Calculated properties

Within WC, GaBN2 (P3m1) is found to have a conduction-band effective mass of 0.38 m_e.